Simulation summary

Calculations on Y4GeS2Br4 (P-3m1) with r²SCAN yield an E<sub>f</sub> of -1.98 eV per atom.
Calculations on Ag<sub>3</sub>W<sub>3</sub>O<sub>10</sub> (No. 10) with PBEsol yield an atomic volume of 13.4 Å³ per atom.
Calculations on Mg<sub>2</sub>Be<sub>2</sub>ZrN<sub>4</sub> (No. 166) with r²SCAN yield an atomic volume of 9.4 Å³ per atom.
Calculations on AgSbSe<sub>2</sub>F<sub>6</sub> (No. 15) with r²SCAN yield a calculated density of 4.57 g/cc, a ΔE vs. competing phases of -16 meV/atom and an E<sub>coh</sub> of 3.37 eV per atom.